crystal, symmetry, theory, "electrons per atom (filled shells, Rh 4d)", "band centre from the Fermi level (filled shells, Rh 4d) [eV]", "electrons per atom (filled shells, Ge 4s)", "band centre from the Fermi level (filled shells, Ge 4s) [eV]", "electrons per atom (filled shells, Ge 4p)", "band centre from the Fermi level (filled shells, Ge 4p) [eV]"
LaFeRhGe2, "I-4m2, tetragonal", DFT-r2SCAN, 8.4, -2.81, 1.4, -9.18, 2.9, -3.24